First-principles data

| Crystal | Symmetry | Case | Theory | Result |
|---|---|---|---|---|
| NaMoCl6 | R-3 | +3% uniaxial strain along [0001] | SCAN | density of states within about 0.2 eV of the Fermi level 0.587 states/eV per atom; spin polarisation near the Fermi level 100 %; largest spin moment on one atom 0.954 μB |
| trigonal Ca2Au2AsSb | P3m1 | - | DFT (r2SCAN) | density of states within about 0.2 eV of the Fermi level 0.069 states/eV per atom; shear modulus (Hill average) 28.86 GPa; Young's modulus (Hill average) 74.27 GPa; elastic constant C11 142.5 GPa; elastic constant C12 81.62 GPa; elastic constant C13 22.90 GPa |
| trigonal NiCu3Ag2 | P-3m1 | - | DFT (PBEsol) | density of states within about 0.2 eV of the Fermi level 0.469 states/eV per atom; shear modulus (Hill average) 52.38 GPa; Young's modulus (Hill average) 141.1 GPa; elastic constant C11 242.2 GPa; elastic constant C12 119.0 GPa; elastic constant C13 101.5 GPa |
| tetragonal TiAuIn2 | P4/mmm | under uniaxial strain of -3.6% in the [001] direction | MS2 | density of states within about 0.2 eV of the Fermi level 0.514 states/eV per atom; mean Fermi velocity 4.478 10⁵ m/s; energy relative to the unstrained cell 8.239 meV/atom; uniaxial stress, positive in tension -3.668 GPa |
| monoclinic PdNb2S4Se2 | C2/m | - | HSE06+D3(BJ) | density of states within about 0.2 eV of the Fermi level 0.136 states/eV per atom |
| hexagonal MoP | P-6m2 | - | r2SCAN+rVV10 | density of states within about 0.2 eV of the Fermi level 0.370 states/eV per atom; mean Fermi velocity 6.448 10⁵ m/s; Drude plasma energy (mean over directions) 5.522 eV; Drude plasma energy (in the basal plane) 5.191 eV; Drude plasma energy (along c) 6.130 eV; resistivity times mean free path, ρλ (mean over directions) 11.48 10⁻¹⁶ Ω m² |
| tetragonal TaRhIr2 | P4/mmm | with the lattice vectors of TaRhNi2 | TM | density of states within about 0.2 eV of the Fermi level 0.324 states/eV per atom; mean Fermi velocity 7.038 10⁵ m/s |
| trigonal HfNi2As2 | P-3m1 | - | hybrid DFT (HSE06) | density of states within about 0.2 eV of the Fermi level 0.355 states/eV per atom; elastic constant C11 252.3 GPa; elastic constant C12 134.7 GPa; elastic constant C13 93.33 GPa; elastic constant C33 237.1 GPa; elastic constant C44 -1.32 GPa |
| rhombohedral Hf2Mo3Pt | R-3m | with the lattice vectors of Hf2Ta3Pt | HSEsol | density of states within about 0.2 eV of the Fermi level 0.754 states/eV per atom |
| tetragonal TiAu2 | I4/mmm | (100) biaxial strain, ε = -1.2% | DFT (PBEsol) | density of states within about 0.2 eV of the Fermi level 0.604 states/eV per atom; mean Fermi velocity 1.955 10⁵ m/s; spin polarisation near the Fermi level 27.05 %; largest spin moment on one atom 0.210 μB; energy relative to the unstrained cell 1.351 meV/atom; mean in-plane stress, positive in tension -1.254 GPa |
| Ba2Au2SnAs | P-6m2 | - | AM05 | density of states within about 0.2 eV of the Fermi level 0.547 states/eV per atom |
| tetragonal TiPtZn | P4mm | - | HISS | density of states within about 0.2 eV of the Fermi level 0.545 states/eV per atom |
| infinite-layer SrCuO2 | P4/mmm | +6.75% shear strain between [110] and [001] | hybrid DFT (HSE06) | density of states within about 0.2 eV of the Fermi level 0.140 states/eV per atom; energy relative to the unstrained cell 9.532 meV/atom; shear stress 3.441 GPa |
| tetragonal Cd2SeTe | P4/nmm | - | hybrid DFT (HSE06) | density of states within about 0.2 eV of the Fermi level 0.131 states/eV per atom |
| tetragonal PdCu6Zn | P4/mmm | - | optB88-vdW | density of states within about 0.2 eV of the Fermi level 0.294 states/eV per atom |
| orthorhombic TiAu5 | Cmmm | - | HISS | density of states within about 0.2 eV of the Fermi level 0.292 states/eV per atom; spin polarisation near the Fermi level 3.04 %; largest spin moment on one atom 1.004 μB |
| tetragonal MoSi | P4/nmm | - | hybrid DFT (HSE06) | density of states within about 0.2 eV of the Fermi level 0.241 states/eV per atom |
| tetragonal HfZr3Pd2 | P4mm | - | r2SCAN+D3(BJ)-ATM | density of states within about 0.2 eV of the Fermi level 0.626 states/eV per atom |
| Y2Si | R-3m | - | hybrid DFT (HSE06) | density of states within about 0.2 eV of the Fermi level 0.579 states/eV per atom; mean Fermi velocity 3.385 10⁵ m/s |
| tetragonal TaRuNiAl | P4mm | - | WC | density of states within about 0.2 eV of the Fermi level 0.830 states/eV per atom; mean Fermi velocity 3.438 10⁵ m/s |
| tetragonal Rb2MoI4Br2 | I4/mmm | - | r2SCAN+rVV10 | density of states within about 0.2 eV of the Fermi level 0.460 states/eV per atom; spin polarisation near the Fermi level 99.44 %; largest spin moment on one atom 1.709 μB |
| tetragonal NbMo5Pt2 | P-4m2 | - | rSCAN | density of states within about 0.2 eV of the Fermi level 1.098 states/eV per atom |
| Ba3SrN4Br2 | P1 | on the lattice of Ba3SrN4I2 | rev-vdW-DF2 | density of states within about 0.2 eV of the Fermi level 0.528 states/eV per atom |
| Cu4Pt | C2/m | - | rev-vdW-DF2 | density of states within about 0.2 eV of the Fermi level 0.328 states/eV per atom |
| WC-type HfS | P-6m2 | (11-20) biaxial strain, ε = +2.4% | mBEEF | density of states within about 0.2 eV of the Fermi level 0.055 states/eV per atom; energy relative to the unstrained cell 17.19 meV/atom; mean in-plane stress, positive in tension 6.973 GPa |
| cubic PtAgZn2 | Fm-3m | - | revTPSS | density of states within about 0.2 eV of the Fermi level 0.295 states/eV per atom; mean Fermi velocity 11.31 10⁵ m/s |
| monoclinic AuInTe4 | C2/m | (001) biaxial strain, ε = -1.5% | DFT (LDA) | density of states within about 0.2 eV of the Fermi level 0.499 states/eV per atom |
| orthorhombic Li2Pb | Cmcm | - | SG4 | density of states within about 0.2 eV of the Fermi level 0.273 states/eV per atom |
| CrB-type YSi | Cmcm | - | HISS | density of states within about 0.2 eV of the Fermi level 0.391 states/eV per atom; mean Fermi velocity 5.690 10⁵ m/s |
| trigonal Ge3S4Se2 | P3m1 | - | rVV10 | density of states within about 0.2 eV of the Fermi level 0.203 states/eV per atom |
| orthorhombic RuAl3 | Cmcm | with the lattice vectors of NiAl3 | hybrid DFT (HSE06) | density of states within about 0.2 eV of the Fermi level 0.317 states/eV per atom |
| Cu3AsS4 | P-43m | +3% biaxial strain in the (111) plane, other dimensions held | mBEEF | density of states within about 0.2 eV of the Fermi level 0.410 states/eV per atom; energy relative to the unstrained cell 16.38 meV/atom; mean in-plane stress, positive in tension 5.414 GPa |